{"compound": "Fe5V", "space_group": "P4/mmm, No. 123", "method": "r2SCAN", "average net Bader charge per V atom [e]": 0.83, "average net Bader charge per Fe atom [e]": -0.17}
{"compound": "AuLaSc", "space_group": "P4/nmm, No. 129", "method": "r2SCAN", "average net Bader charge per La atom [e]": 1.16, "average net Bader charge per Sc atom [e]": 1.49, "average net Bader charge per Au atom [e]": -2.65}